- ZnCaSe2 (space group Pnma): r2SCAN meta-GGA cell volume per atom 26 Å^3/atom
- Al4Fe2Zn3Te12 (space group I-42m): HSE06+D3 cell volume per atom 28 Å^3/atom